First-principles data

Zr2Fe3Ni (space group R-3m), neutral Fe-on-Zr antisite, 24-atom cell, from the pure elements by SevenNet-l3i5 (machine-learned potential) (remark: not the ground state) -> energy of formation 0.85 eV
Li₅CrCl₈ (space group Cmmm, #65), point defect V_Li (q = 0) (site 2 of 2), 28-atom simulation cell, with respect to the elemental phases by LDA -> energy of formation 4.17 eV
Ca₃Au₄Zn₂In₂ (space group P3̄m1, #164), point defect In_Zn (q = 0), 33-atom simulation cell, with respect to the elemental phases by MACE-MPA-0 (machine-learned potential) -> energy of formation -0.09 eV
InGa₂Sn (space group P4/nmm, #129), point defect V_Ga (q = 0) (8-fold site), 32-atom simulation cell, with respect to the elemental phases by PBEsol -> energy of formation 0.36 eV
Hf₂Zr₂SnSe₁₀ (space group P3̄m1, #164), point defect V_Se (q = 0) (site 3 of 5), 45-atom simulation cell, with respect to the elemental phases by r2SCAN+D3(BJ) -> energy of formation 3.56 eV
Se (space group P212121), neutral Li interstitial, 32-atom cell, from the pure elements by rVV10 -> energy of formation -1.47 eV
TaTe₃ (space group P2₁/m, #11), point defect V_Ta (q = 0) (site 1 of 2), 32-atom simulation cell, Ta-rich chemical potentials by vdW-DF-cx (remark: doubtful: it includes the strain energy of another functional's geometry) -> energy of formation 2.37 eV
GaAl2As3 (space group Pm), neutral As vacancy (site 1 of 6), 24-atom cell, from the pure elements by PBEsol+D3 (remark: doubtful: it includes the strain energy of another functional's geometry) -> energy of formation 3.43 eV
CaAlSiN3 (space group P21), neutral O interstitial, 36-atom cell, from the pure elements by r2SCAN+rVV10 -> energy of formation -0.38 eV
TaMo₄Si₃ (space group C2/c, #15), point defect V_Mo (q = 0), 32-atom simulation cell, with respect to the elemental phases by PBEsol -> energy of formation 2.42 eV
Ga₂B₃N₅ (space group Cm, #8), point defect V_N (q = 0) (site 2 of 5), 30-atom simulation cell, with respect to the elemental phases by optB86b-vdW (remark: doubtful: it includes the strain energy of another functional's geometry) -> energy of formation 2.90 eV
SrAuF₄ (space group I4/mcm, #140), point defect Auᵢ (q = 0), 24-atom simulation cell, with respect to the elemental phases by optB88-vdW (remark: doubtful: it includes the strain energy of another functional's geometry) -> energy of formation 1.86 eV
MgZn₆O₇ (space group Imm2, #44), point defect Oᵢ (q = 0), 28-atom simulation cell, with respect to the elemental phases by SCAN+rVV10 (remark: doubtful: it includes the strain energy of another functional's geometry) -> energy of formation 1.45 eV
ordered MnGa₀.₂₅Al₀.₇₅ (space group Pmmm, #47), point defect Al_Mn (q = 0) (next to 6 Al, 2 Ga and 4 Mn), 32-atom simulation cell, with respect to the elemental phases by PET-OMat-S (machine-learned potential) -> energy of formation 0.57 eV
PdSnS (space group P213), neutral S-on-Pd antisite, 24-atom cell, from the pure elements by MACE-MPA-0+D3(BJ) (machine-learned potential) -> energy of formation 0.59 eV
Ag₃AsO₄ (space group P1̄, #2), point defect V_O (q = 0) (site 2 of 4), 32-atom simulation cell, with respect to the elemental phases by r2SCAN -> energy of formation 1.84 eV